Computed values

Within ωB97X-D3(BJ), the transition state of the gas-phase abstraction SiHCl3 + NH2 → SiCl3 + NH3 (doublet path) is found to have a magnitude of the imaginary frequency of 1003 cm-1, a Si-N distance (additional bond between the two reactants) of 2.99 Å, a Si-N Mayer bond order (additional bond between the two reactants) of 0.14, a total Hirshfeld charge on the first reactant's atoms of 0.01 e and a net spin population on the first reactant's atoms of 0.31.